Computed values

Formula, Space group, System, Theory, Remark, Result
"deposition reaction MoO2Cl2 + 5 Si2Cl6 + 2 H2 → MoSi2 + 8 SiCl4 + 2 H2O (solid MoSi2, all other species gaseous)", -, -, CCSD(T) with measured sublimation enthalpies and rev-vdW-DF2's formation energy of the solid, -, reaction enthalpy at 298 K -4.77 eV
"hydroxylated In2O3 (bixbyite) (111), 3.4 bridging OH/nm^2", -, "reaction O-SnMe(NMe2)2* + H2O → O-SnMe(NMe2)(OH)* + HNMe2 (co-reactant's ligand exchange; following O-H* + SnMe(NMe2)3 → O-SnMe(NMe2)2* + HNMe2; the grafted Sn is bonded to one O of the surface), surface supercell of 1.78 nm²", HSE06-D3(BJ)//r2SCAN+rVV10, r2SCAN+rVV10 missed its lab check on barriers; the barrier may be largely the molecule's release from another site, "activation barrier (from the adsorbed state) 0.80 eV; transition-state energy (relative to the separated reactants) -0.12 eV; reverse barrier (from the adsorbed products) 0.52 eV; overall barrier (largest rise from any state to a later one, desorption included) 0.80 eV"
triclinic ordered GeSe0.75S0.25, "P-1, no. 2", "Se-site Si, ordered compound, not a random alloy, Wyckoff site 2i, 3 × Ge at d_avg = 2.57 Å", DD-RSH-CAM, a charge may not be stable, transition level above valence band (+4/+2) 0.14 eV; transition level below conduction band (+4/+2) 1.27 eV; transition level above valence band (0/-1) 0.59 eV; transition level below conduction band (0/-1) 0.82 eV; transition level above valence band (-1/-2) 0.62 eV; transition level below conduction band (-1/-2) 0.79 eV
a-Ga2O3, -, "Ga atom (bonded to 4 O; 3.56 Å from the defect) at interstitial H (charge +1; as a hydroxyl; nearest metals Ga at 2.3 Å, Ga at 2.4 Å, Ga at 2.7 Å, Ga at 2.7 Å and Ga at 3.0 Å)", DFT-r2SCAN, "not checked against measurements; a learned potential made the glass; without the cell's charged background, about 0.2 eV higher per unit of positive charge; with the core hole its sign may differ", initial-state Ga 1s binding-energy shift (relative to its element's mean in the defect-free film) 0.10 eV; initial-state Ga 1s binding-energy shift (relative to the same atom without the defect) 0.17 eV